HSE06 predicts that Sc on Al's site in InAl3P4 in P-43m (an ordered alloy) has a nearest-neighbour Sc–P distance, charge state 0 of 2.52 Å and a Δr(Sc) from the lattice site, q = 0 of 0.01 Å.